Compound, Symmetry, Case, measured, Theory, Remark, Result
WIr2Co, #40, -, -, HSE, -, density of states within about 0.2 eV of the Fermi level 0.267 states/eV per atom; spin polarisation near the Fermi level 34.20 %; largest spin moment on one atom 1.995 μB
Ti3RuCoCu, #139, +1.5% equibiaxial strain in (001), -, r²SCAN, -, lattice constant a 4.364 Å; lattice constant c 18.00 Å; density 7.116 g/cm³; mean distance to the nearest neighbour 2.635 Å; shortest distance from Cu to its first shell of neighbours 2.656 Å; longest distance from Cu to its first shell of neighbours 3.086 Å
ScPd4ZnGa2, #71, -, -, r²SCAN, -, energy of formation -0.71 eV per atom
FeCoSi, #194, at the lattice parameters of FeCoGa, -, WC, -, net moment 0.80 μB per atom
Ge3Sn2S3Te2, #8, -, -, BEEF-vdW, doubtful: it includes the strain energy of another functional's geometry, energy of formation -0.22 eV per atom
weberite-type La3NbO7, #62, -2.4% equibiaxial strain in (100), unstrained La3NbO7 (phase not stated): band gap = 3.9 eV (powder), evGW0@r2SCAN, -, calculated band gap 4.92 eV
trinickel aluminide (Ni3Al), #65, -, Ni3Al (Pm-3m): bulk modulus = 174 GPa, EAM (force field), -, bulk modulus 200 GPa
La5AgSe8, #82, -, -, GGA-PBEsol, -, mean electron mass 0.66 electron masses
K3Rb3H4Br2, #5, -, -, BLYP+D3, doubtful, hole mass (harmonic mean over directions) 3.229 m_e
YbFeIn5, #123, -, -, SCAN+rVV10, not the ground state; 4f moments left out, density of states within about 0.2 eV of the Fermi level 0.402 states/eV per atom; spin polarisation near the Fermi level -20.11 %; largest spin moment on one atom 2.137 μB
Ba2VO3, C2/m, on the lattice of Sr2VO3, -, rMS-RPBEl, -, largest spin moment on one atom 2.294 μB
Co2PdSi2, P4/mbm, -, -, LDA (VWN), -, density of states within about 0.2 eV of the Fermi level 0.540 states/eV per atom
NbVN2, #25, +1% [010] uniaxial strain, -, r²SCAN, -, lattice constant a 2.767 Å; lattice constant b 2.889 Å; lattice constant c 4.908 Å; density 7.276 g/cm³; mean distance to the nearest neighbour 2.132 Å; shortest distance from N to its first shell of neighbours 2.106 Å
NbSiSe, P4/nmm, -0.8% biaxial strain in the (001) plane, -, LDA (VWN), -, calculated band gap 0.00 eV
selenium (Se), #67, -, Se (P3121): density = 4.809 g/cm³ (299 K), HSE06+D3, -, density 4.180 g/cm³; mean distance to the nearest neighbour 2.145 Å; lattice constant a 4.185 Å; lattice constant b 10.53 Å; lattice constant c 5.697 Å; mean distance from the Se site to its first shell of neighbours 2.145 Å
TiMnPd6, P4/mmm, -, -, HSE, -, density of states within about 0.2 eV of the Fermi level 0.474 states/eV per atom; spin polarisation near the Fermi level -11.76 %; largest spin moment on one atom 4.442 μB